We ran DFT-r2SCAN on HfNb5Mo6 in P-3m1 and found that its magnetic moment per atom is 0.00 Bohr magnetons per atom.
When AlAsO4 in I41md is calculated with DFT-r2SCAN, the magnetic moment per atom is 0.00 Bohr magnetons per atom.
When NaLi7Zn4Se4S4 in P3m1 is calculated with DFT-r2SCAN, the magnetic moment per atom is 0.00 Bohr magnetons per atom.
When tetragonal CeC2 is calculated with DFT-r2SCAN, the magnetic moment per atom is 0.00 Bohr magnetons per atom.
When Hf2TiNbN4 in P4/mmm is calculated with DFT-r2SCAN, the magnetic moment per atom is 0.00 Bohr magnetons per atom.
We ran DFT-r2SCAN on LiAlSiS4 in I-4 and found that its magnetic moment per atom is 0.00 Bohr magnetons per atom.
We ran DFT-r2SCAN on Mg2NiIrO6 in P21/c and found that its magnetic moment per atom is 0.10 Bohr magnetons per atom.
When Ca2Pd6Al in Fm-3m is calculated with DFT-r2SCAN, the magnetic moment per atom is 0.00 Bohr magnetons per atom.
When Tl3NbSe4 in I-43m is calculated with r²SCAN+rVV10, the magnetic moment per atom is 0.00 Bohr magnetons per atom.
When Ba3CaRh4Ge4H4 in P4/mmm is calculated with DFT-r2SCAN, the magnetic moment per atom is 0.00 Bohr magnetons per atom.
When Sb4B2O9 in Pmmn is calculated with DFT-HSE06, the magnetic moment per atom is 0.00 Bohr magnetons per atom.
We ran DFT-r2SCAN on BeIn4Se7 in C2 and found that its magnetic moment per atom is 0.00 Bohr magnetons per atom.